amorphous Ga2O3, Ga atom (bonded to 5 O; 3.55 Å from the defect) at interstitial H (charge -1; as H on metal; nearest metals Ga at 1.5 Å, Ga at 2.3 Å, Ga at 3.0 Å, Ga at 3.4 Å and Ga at 3.5 Å) by r2SCAN meta-GGA (remark: not checked against measurements; a learned potential made the glass; usually not the lowest form at this charge; includes a lasting rearrangement of the glass; without the cell's charged background, about 0.2 eV higher per unit of positive charge; with the core hole its sign may differ) => initial-state Ga 1s core-level binding energy shift relative to the Ga average in the defect-free film -0.11 eV, initial-state contribution to the Ga 1s binding energy shift, referenced to the same atom with no defect present 0.01 eV
gas-phase dissociative ionization e⁻ + Sn(OtBu) → Sn + OtBu⁺ (rearranged) + 2 e⁻ by B2GP-PLYP-D3(BJ)//ωB97X-D3(BJ) (remark: not checked against measurements; an atom's spin-orbit lowering may be too small) => thermochemical reaction threshold ΔE(0 K) 9.16 eV
Cu(111) with 25% of its top-layer atoms replaced by Al by r²SCAN+rVV10 (remark: the added element's arrangement is assumed) => workfunction 4.9 eV
the aqueous oxidation of the Ge-Si bond of Ge(GeH3)(SiH3)(OH)-SiH3 (a cluster model of SiGe) by H2O2, 3 further explicit waters, etchant at 1 mol/L, multistep oxidation by ωB97M-V/SMD//B3LYP-D4 (remark: this method missed its lab check; no saddle was found, so a constrained structure stands in for it) => electronic energy of the germanium–silicon bond cleavage transition state (TS2) referenced to the infinitely separated reactants 0.0 kJ mol⁻¹